Calculations on an In atom (bonded to 5 O at 2.06 to 2.26 Å) in non-crystalline InGaZnO4 (non-defective cell, melt-quench realization 8) with r²SCAN with semicore states (remark: such values missed their lab check, which had only other elements; a learned potential made the glass) yield a quadrupole coupling C_Q of ¹¹⁵In of -241 MHz.